First-principles data

[r²SCAN] CuFeO(AsO4) [#15]: largest altermagnetic splitting between spin-up and spin-down bands = 0.33 eV, average altermagnetic spin splitting = 0.063 eV, energy of the lowest non-altermagnetic order relative to the lowest altermagnetic order = 20.9 meV per magnetic atom